Computed values

- monoclinic niobium ditelluride [No. 12], (010) slab, 5.4 Å thick layer: DFT (PBEsol) γ<sub>surf</sub> 0.69 J/m²